DFT results

formula	space group	system	theory	remark	result
CaLa2TiP4	P2/m	-	vdW-DF-cx	doubtful: it includes the strain energy of another functional's geometry	enthalpy of formation -1.27 eV per atom
C16H6N4O4	P2_1	at 6 GPa	rVV10	without LO-TO splitting	highest Γ-point phonon frequency 3295 cm-1